Formula & Symmetry & Theory & Result \\
\hline
monoclinic potassium cobalt oxide (K$_{2}$Co$_{3}$O$_{6}$) & C2 & r2SCAN+U & distance to the next valence band of its spin 0.04 eV \\
triclinic cesium mercury plutonium bromide (CsHg$_{2}$PuBr$_{8}$) & P$\bar{1}$ & r2SCAN+rVV10 & distance to the next valence band of its spin 0.12 eV; distance to the valence top of the other spin 1.19 eV \\
trigonal silver manganese iridium chloride (AgMnIrCl$_{6}$) & P$\bar{3}$1c & r2SCAN+U & distance to the next valence band of its spin 0.00 eV \\
triclinic silver copper fluoride (AgCu$_{3}$F$_{7}$) & P$\bar{1}$ & r2SCAN & distance to the next valence band of its spin 0.03 eV \\
monoclinic FrMnHP$_{3}$O$_{10}$ & C2 & r2SCAN+U & distance to the next valence band of its spin 0.85 eV \\
Sr2MnTe3 & Pnma & r2SCAN+rVV10 & distance to the next valence band of its spin 0.00 eV \\
monoclinic yttrium cobalt fluoride (YCoF$_{6}$) & C2 & r2SCAN+U & distance to the next valence band of its spin 0.19 eV \\
tetragonal calcium vanadium oxide (CaV$_{4}$O$_{9}$) & P4/n & r2SCAN+U & distance to the next valence band of its spin 0.00 eV \\
cubic Ba$_{2}$MnPoO$_{6}$ & Fm$\bar{3}$m & r2SCAN+U & distance to the next valence band of its spin 0.00 eV \\
orthorhombic yttrium iron neptunium oxide (Y$_{2}$FeNpO$_{8}$) & Cmmm & r2SCAN+U & distance to the next valence band of its spin 0.02 eV \\
NH4MnBr3 & P63 & r2SCAN+U+rVV10 & distance to the next valence band of its spin 0.00 eV \\
monoclinic barium strontium chromium oxide (BaSrCrO$_{4}$) & P2$_{1}$/m & r2SCAN+U & distance to the next valence band of its spin 0.00 eV \\
orthorhombic rubidium iron sulfide (Rb$_{3}$FeS$_{3}$) & Cmce & r2SCAN+rVV10 & distance to the next valence band of its spin 0.00 eV \\
monoclinic cesium strontium neptunium sulfide (Cs$_{2}$Sr$_{2}$NpS$_{6}$) & C2/m & r2SCAN+rVV10 & distance to the next valence band of its spin 0.06 eV \\
Li2ScPuTe4 & P2/m & r2SCAN+rVV10 & distance to the next valence band of its spin 0.22 eV \\
monoclinic neodymium magnesium iron oxide (Nd$_{2}$MgFeO$_{6}$) & P2$_{1}$/c & r2SCAN+U & distance to the next valence band of its spin 0.00 eV \\